{"formula": "MoSi2", "sg": "I4/mmm", "case": "0.2 at.% excess Si", "xc": "PBEsol + transition-state theory with r2SCAN vibrations", "remark": "the same calculation in r2SCAN missed its lab check on diffusion in compounds; may not be converged with the cell's size; a lower path may exist", "E_a of Si net-transport diffusivity (not tracer) at 300 °C, ⊥ c [eV]": 4.13, "common logarithm of the basal-plane net-transport diffusivity (not the tracer value) of silicon in cm²/s at 100 °C": -55.1, "common logarithm of the basal-plane net-transport diffusivity (not the tracer value) of silicon in cm²/s at 300 °C": -35.7, "common logarithm of the basal-plane net-transport diffusivity (not the tracer value) of silicon in cm²/s at 400 °C": -30.3}
{"formula": "tungsten disilicide (WSi2)", "sg": "I4/mmm, #139", "case": "0.2 atomic percent excess silicon", "xc": "PBEsol + transition-state theory with r2SCAN vibrations", "remark": "the same calculation in r2SCAN missed its lab check on diffusion in compounds; may not be converged with the cell's size; a lower path may exist", "E_a of Si net-transport diffusivity (not tracer) at 300 °C, ⊥ c [eV]": 3.66, "common logarithm of the basal-plane net-transport diffusivity (not the tracer value) of silicon in cm²/s at 100 °C": -49.2, "common logarithm of the basal-plane net-transport diffusivity (not the tracer value) of silicon in cm²/s at 300 °C": -31.9, "common logarithm of the basal-plane net-transport diffusivity (not the tracer value) of silicon in cm²/s at 400 °C": -27.2}